Calculated properties

compound	space group	system	theory	remark	result
tetragonal NiSe	P4$_{2}$/mnm	-	DFT (PBEsol)	-	average DOS within approximately ±0.2 eV of the Fermi level 0.716 states/eV per atom
monoclinic Ti$_{2}$W	P2$_{1}$/m	-	r2SCAN meta-GGA	-	average DOS within approximately ±0.2 eV of the Fermi level 1.300 states/eV per atom
trigonal ordered Ta$_{0.5}$Nb$_{0.5}$W$_{2}$(10$\bar{1}$0) surface	P$\bar{3}$m1	11.7 Å thick film	r2SCAN meta-GGA	doubtful	average DOS within approximately ±0.2 eV of the Fermi level 0.649 states/eV per atom
tetragonal CaLa$_{2}$Cu$_{3}$	P4/mmm	-	OFR2	-	average DOS within approximately ±0.2 eV of the Fermi level 0.819 states/eV per atom
rhombohedral Sc$_{2}$SiTe(10$\bar{1}$0) surface	R$\bar{3}$m	6.8 Å thick film	HSE06 hybrid DFT	-	average DOS within approximately ±0.2 eV of the Fermi level 0.501 states/eV per atom
BaCaSn	-	(001) surface slab, ~10 Å thick, outermost Ba replaced by Pd	MVS	-	average DOS within approximately ±0.2 eV of the Fermi level 0.422 states/eV per atom
MnGaGe	I4/mmm	(001) surface, 11.5 Å film	HSE06 hybrid DFT	-	average DOS within approximately ±0.2 eV of the Fermi level 0.316 states/eV per atom; maximum atom-resolved spin moment 3.917 Bohr magnetons
tetragonal Sc$_{2}$Zn	I4/mmm	-	DFT (PBEsol)	-	average DOS within approximately ±0.2 eV of the Fermi level 1.418 states/eV per atom; mean magnitude of the group velocity on the Fermi surface 1.840 10⁵ m/s; G$_{VRH}$ 41.71 GPa; polycrystalline Young's modulus (Hill) 104.3 GPa; C$_{11}$ 108.8 GPa; C$_{12}$ 44.86 GPa
tetragonal BaAg$_{2}$BSe$_{4}$(100) surface	I$\bar{4}$2m	10.2 Å thick film	r2SCAN meta-GGA	-	average DOS within approximately ±0.2 eV of the Fermi level 0.390 states/eV per atom
monoclinic HfNb$_{2}$Se$_{6}$	C2/m	2D form, 1 monolayer	SG4	-	average DOS within approximately ±0.2 eV of the Fermi level 0.612 states/eV per atom
Ag4Cu	C2/c	(110) surface, 8.7 Å film	r2SCAN meta-GGA	doubtful	average DOS within approximately ±0.2 eV of the Fermi level 0.317 states/eV per atom
monoclinic AuNi$_{3}$Sn$_{3}$(010) surface	Cm	4.0 Å thick film	EV93	-	average DOS within approximately ±0.2 eV of the Fermi level 0.963 states/eV per atom
TiNiSi2	-	(100) film, about 11 Å thick (on the ordered crystal's own axes), with Hf for the outermost Ti	DFT (PBEsol)	-	average DOS within approximately ±0.2 eV of the Fermi level 0.687 states/eV per atom
FeCoNi	-	(001) surface slab, ca. 11 Å thick, in the ordered crystal's own setting	DFT (PBEsol)	-	average DOS within approximately ±0.2 eV of the Fermi level 0.992 states/eV per atom; near-E$_{F}$ spin polarization -66.50 %; maximum atom-resolved spin moment 2.935 Bohr magnetons
rhombohedral YZrHCl	R3m	-	DFT (PBEsol)	-	average DOS within approximately ±0.2 eV of the Fermi level 1.104 states/eV per atom; mean magnitude of the group velocity on the Fermi surface 1.518 10⁵ m/s
tetragonal ordered Sr$_{0.5}$Ca$_{0.5}$NbO$_{3}$(100) surface	I$\bar{4}$2m	5.6 Å thick film	DFT (PBEsol)	-	average DOS within approximately ±0.2 eV of the Fermi level 0.506 states/eV per atom